Computed values

## AlFe14Ge (space group #65), F in an interstitial position (F_i)
DFT-r2SCAN results
binding energy (BE) of one additional F atom: 0.22 eV
volume change on inserting one F atom: 14.5 Å^3
net cell magnetic moment change ΔM for one added F atom: 1.68 Bohr magnetons

## MoBrCl3 (space group P-1)
r²SCAN+U+rVV10 results
E_form: -0.92 eV per atom